{"compound": "monoclinic Ag2HgSiSe3Te(010) surface", "space_group": "No. 8", "system": "16.7 Å slab", "method": "DFT-HSE06", "computed smallest direct gap [eV]": 1.468}
{"compound": "orthorhombic ordered InAs0.2Sb0.8(010) surface", "space_group": "No. 44", "system": "11.4 Å slab", "method": "DFT-HSE06", "computed smallest direct gap [eV]": 1.047}
{"compound": "θ-Al2O3", "method": "HSE06@PBE", "computed smallest direct gap [eV]": 6.893, "expt.": "Al2O3 (α, R-3c): band gap 8.8 eV (direct)"}
{"compound": "rhombohedral NbS2H", "space_group": "No. 160", "system": "freestanding sheet, number of layers: 4", "method": "HSE06+D3", "computed smallest direct gap [eV]": 2.856}